First-principles data

When Co5PtCu6 (P-62m) is calculated with PBEsol, the formation enthalpy is 0.11 eV per atom. When Pd3 Sc2 Sn2 (R3m) is calculated with PBEsol, the electrical resistivity at 300 K is 64.1 micro-ohm cm. When Al5 Sb3 Se3 (Pmm2) is calculated with r²SCAN, the mean atomic volume is 28.4 Å³/atom. When C3 Ge4 Si1 (P3m1) is calculated with MACE-MPA-0 (machine-learned potential), the formation enthalpy is 0.39 eV per atom. When Al1 Li2 Se4 Tl1 (I$\bar{4}$) is calculated with DD-PBE0, the calculated bandgap is 2.58 eV. We ran HSE06 on Al5 C3 N1 (P6$_{3}$mc) (-1% equibiaxial strain in (0001)) and found that its calculated minimum direct band gap is 2.570 eV. We ran r²SCAN on Al1 Bi1 O3 (C2/m) (remark: without LO-TO splitting) and found that its highest phonon wavenumber at q = 0 (without LO–TO splitting) is 658 cm-1. We ran SOGGA on ordered Ga$_{0.75}$Al$_{0.25}$Sb (Amm2) (+2.4% strain applied along the [001] axis) and found that its min. optical phonon freq. at Γ (imag. as negative) is 39.67 cm-1. We ran HSE06 on Ir2 Nb3 V3 (R32) and found that its calculated bandgap is 0.00 eV. We ran MACE-MPA-0 (machine-learned potential) on Mg1 O2 (Pa$\bar{3}$) (-3% strain applied along the [001] axis) and found that its E(ε) − E(0) is 4.227 meV atom⁻¹ and its longitudinal stress in uniaxial tension (+) or compression (−) is -4.570 GPa. When N2 Sr1 Zr1 (R$\bar{3}$m) (+3.6% equibiaxial strain in (0001)) is calculated with MACE-MPA-0 (machine-learned potential), the mean atomic volume is 15.6 Å³/atom. We ran mBEEF on Ru1 Ta3 (Cmcm) and found that its formation enthalpy is -0.28 eV per atom. We ran r2SCAN+rVV10 on MgCd2F6 (P-31m) and found that its mean atomic volume is 12.9 Å³/atom. When Co1 O8 S2 Sr1 (C2/m) (constrained to the BaCoS$_{2}$O$_{8}$ lattice) is calculated with HISS, the max. atomic spin moment m$_{s}$ is 2.734 μ_B. We ran HISS on Ca1 F6 Th1 (Fm$\bar{3}$m) and found that its calculated minimum direct band gap is 10.10 eV, its reciprocal of the direction-averaged inverse hole effective mass is 1.793 m_e, its Hill-averaged shear modulus G$_{H}$ is 20.86 GPa, its isotropic Young's modulus in the Voigt–Reuss–Hill (VRH) scheme is 55.49 GPa, its C$_{11}$ is 142.7 GPa and its C$_{12}$ is 10.15 GPa. When La2 Mg1 Y1 (Fm$\bar{3}$m) (constrained to the CaMgLa$_{2}$ lattice) is calculated with r2SCAN+SOC, the N(E) within ~0.2 eV of E$_{F}$ is 1.240 states/eV per atom and the avg. Fermi velocity v$_{F}$ is 3.115 10⁵ m/s.